First-principles data

compound  system  theory  remark  adsorption-induced dipole moment per cell, positive if its positive end points away from the surface [e Å]  ZPE correction to E_ads [eV]  entropy of adsorption in the harmonic approximation at 250 °C and 1 bar [J/(mol K)]
OH-terminated a-MoO3 (4.1 OH/nm²) as a model for molybdenum native oxide  tricarbonyl(trimethylenemethane)ruthenium adsorbed, 1.46 nm² of surface per supercell  r2SCAN+rVV10  one patch of a glass that a learned potential made  0.11  0.02  -178
amorphous SiO2 with 4.1 OH per nm²  bis(dimethylamino)dimethylsilane adsorbed, 1.45 nm² cell  r2SCAN+rVV10  one patch of a glass that a learned potential made; the slab has a lower form  0.66  0.08  -232